* monoclinic zirconia in P2$_1$/c, Zr-site Tc (Tc$_{\mathrm{Zr}}$), charge -1, spin 1, about C1 symmetry, nucleus: Tc with 6 O at 2.00 to 2.22 Å, part of the defect and with the most spin: HSE06 (remark: transition-metal guests' couplings missed their lab check; the orbital term is left out, and may be large) ⁹⁹Tc principal hyperfine coupling constant of smallest magnitude -197 MHz, principal value of A(⁹⁹Tc) second largest in magnitude -391 MHz, largest-magnitude principal value of the ⁹⁹Tc hyperfine tensor -461 MHz, core-electron part of the hyperfine constant A$_{iso}$(⁹⁹Tc) -78.3 MHz